Computed values

When tetragonal Mn$_2$ZrGe$_4$O$_{12}$ (space group P4/nbm) is calculated with r²SCAN+U, the mean Bader effective charge Q$_B$ of Mn is 1.58 e, the mean Bader effective charge Q$_B$ of Zr is 2.76 e, the mean Bader effective charge Q$_B$ of Ge is 2.50 e and the mean Bader effective charge Q$_B$ of O is -1.33 e.

We ran r²SCAN on tetragonal BaCo$_2$GeAs (space group I4mm) and found that its mean Bader effective charge Q$_B$ of Ba is 1.29 e, its mean Bader effective charge Q$_B$ of Co is 0.00 e, its mean Bader effective charge Q$_B$ of Ge is -0.51 e and its mean Bader effective charge Q$_B$ of As is -0.78 e.

When rhombohedral Mg$_7$Ag$_{12}$Ga (space group R3m) is calculated with r²SCAN, the mean Bader effective charge Q$_B$ of Mg is 1.57 e, the mean Bader effective charge Q$_B$ of Ag is -0.91 e and the mean Bader effective charge Q$_B$ of Ga is -0.04 e.

When tetragonal PbFe$_2$PaO$_8$ (space group I$\bar{4}$m2) is calculated with r²SCAN+U, the mean Bader effective charge Q$_B$ of Pb is 2.20 e, the mean Bader effective charge Q$_B$ of Fe is 1.86 e, the mean Bader effective charge Q$_B$ of Pa is 3.07 e and the mean Bader effective charge Q$_B$ of O is -1.12 e.

We ran r²SCAN on tetragonal ordered Sr$_{0.75}$Ca$_{0.25}$ (space group P4/mmm) and found that its mean Bader effective charge Q$_B$ of Sr is 0.31 e and its mean Bader effective charge Q$_B$ of Ca is -0.94 e.

We ran r²SCAN+rVV10 on orthorhombic BaSrZnS$_3$ (space group Pnma) and found that its mean Bader effective charge Q$_B$ of Ba is 1.47 e, its mean Bader effective charge Q$_B$ of Sr is 1.54 e, its mean Bader effective charge Q$_B$ of Zn is 0.86 e and its mean Bader effective charge Q$_B$ of S is -1.29 e.

We ran r²SCAN on tetragonal Sc$_3$PdPt$_2$ (space group P4/mmm) and found that its mean Bader effective charge Q$_B$ of Sc is 1.66 e, its mean Bader effective charge Q$_B$ of Pd is -1.49 e and its mean Bader effective charge Q$_B$ of Pt is -1.74 e.

When monoclinic Sr$_4$Mg$_3$Ga$_2$ (space group C2/m) is calculated with r²SCAN, the mean Bader effective charge Q$_B$ of Sr is 1.14 e, the mean Bader effective charge Q$_B$ of Mg is 0.21 e and the mean Bader effective charge Q$_B$ of Ga is -2.60 e.

We ran r²SCAN on PdTi3Te6 (space group R-3) and found that its mean Bader effective charge Q$_B$ of Pd is -0.09 e, its mean Bader effective charge Q$_B$ of Ti is 1.46 e and its mean Bader effective charge Q$_B$ of Te is -0.71 e.

When LaAg2Sn2 (space group P21/m) is calculated with r²SCAN, the mean Bader effective charge Q$_B$ of La is 1.56 e, the mean Bader effective charge Q$_B$ of Ag is -0.55 e and the mean Bader effective charge Q$_B$ of Sn is -0.23 e.

When Tl3La2CeS6 (space group C2/m) is calculated with r²SCAN+rVV10, the mean Bader effective charge Q$_B$ of Tl is 0.60 e, the mean Bader effective charge Q$_B$ of La is 1.91 e, the mean Bader effective charge Q$_B$ of Ce is 1.87 e and the mean Bader effective charge Q$_B$ of S is -1.24 e.

When In2Ti3Se6 (space group P-1) is calculated with r²SCAN, the mean Bader effective charge Q$_B$ of In is 0.72 e, the mean Bader effective charge Q$_B$ of Ti is 1.63 e and the mean Bader effective charge Q$_B$ of Se is -1.06 e.

When orthorhombic LaNi$_3$In$_6$ (space group Pmmn) is calculated with r²SCAN, the mean Bader effective charge Q$_B$ of La is 1.39 e, the mean Bader effective charge Q$_B$ of Ni is -0.52 e and the mean Bader effective charge Q$_B$ of In is 0.03 e.

We ran r²SCAN on tetragonal NaTlMg$_2$F$_6$ (space group P4/mmm) and found that its mean Bader effective charge Q$_B$ of Na is 0.93 e, its mean Bader effective charge Q$_B$ of Tl is 0.86 e, its mean Bader effective charge Q$_B$ of Mg is 1.79 e and its mean Bader effective charge Q$_B$ of F is -0.90 e.

We ran r²SCAN on monoclinic Ba$_2$PbIrO$_6$ (space group C2/m) and found that its mean Bader effective charge Q$_B$ of Ba is 1.60 e, its mean Bader effective charge Q$_B$ of Pb is 1.43 e, its mean Bader effective charge Q$_B$ of Ir is 2.24 e and its mean Bader effective charge Q$_B$ of O is -1.15 e.

We ran r²SCAN+rVV10 on monoclinic C$_{12}$H$_7$LaN$_2$O$_7$ (space group Cc) and found that its mean Bader effective charge Q$_B$ of La is 2.30 e, its mean Bader effective charge Q$_B$ of C is 0.58 e, its mean Bader effective charge Q$_B$ of O is -1.27 e, its mean Bader effective charge Q$_B$ of N is -1.33 e and its mean Bader effective charge Q$_B$ of H is 0.34 e.

We ran r²SCAN on Sc6CS5 (space group C2/m) and found that its mean Bader effective charge Q$_B$ of Sc is 1.67 e, its mean Bader effective charge Q$_B$ of C is -2.36 e and its mean Bader effective charge Q$_B$ of S is -1.53 e.

We ran r²SCAN on cubic NbFeOsAl (space group F$\bar{4}$3m) and found that its mean Bader effective charge Q$_B$ of Nb is 1.29 e, its mean Bader effective charge Q$_B$ of Fe is -0.57 e, its mean Bader effective charge Q$_B$ of Os is -2.69 e and its mean Bader effective charge Q$_B$ of Al is 1.97 e.

We ran r²SCAN on nowackiite (Cu$_6$Zn$_3$As$_4$S$_{12}$) and found that its mean Bader effective charge Q$_B$ of Cu is 0.55 e, its mean Bader effective charge Q$_B$ of Zn is 0.95 e, its mean Bader effective charge Q$_B$ of As is 0.76 e and its mean Bader effective charge Q$_B$ of S is -0.76 e.

When monoclinic SrAu$_4$ (space group C2/m) is calculated with r²SCAN, the mean Bader effective charge Q$_B$ of Sr is 1.48 e and the mean Bader effective charge Q$_B$ of Au is -0.37 e.

We ran r²SCAN on monoclinic Zr$_3$CoIn (space group C2/m) and found that its mean Bader effective charge Q$_B$ of Zr is 0.86 e, its mean Bader effective charge Q$_B$ of Co is -1.75 e and its mean Bader effective charge Q$_B$ of In is -0.83 e.

We ran r²SCAN+rVV10 on monoclinic Na$_3$Bi$_2$CrSe$_6$ (space group C2/m) and found that its mean Bader effective charge Q$_B$ of Na is 0.85 e, its mean Bader effective charge Q$_B$ of Bi is 1.17 e, its mean Bader effective charge Q$_B$ of Cr is 1.31 e and its mean Bader effective charge Q$_B$ of Se is -1.04 e.

We ran r²SCAN on rhombohedral LaPd$_4$CuIn$_2$ (space group R$\bar{3}$m) and found that its mean Bader effective charge Q$_B$ of La is 1.58 e, its mean Bader effective charge Q$_B$ of Pd is -0.70 e, its mean Bader effective charge Q$_B$ of Cu is 0.19 e and its mean Bader effective charge Q$_B$ of In is 0.52 e.

We ran r²SCAN on Ca6Fe2Sn7 (space group C2/m) and found that its mean Bader effective charge Q$_B$ of Ca is 1.37 e, its mean Bader effective charge Q$_B$ of Fe is -0.11 e and its mean Bader effective charge Q$_B$ of Sn is -1.14 e.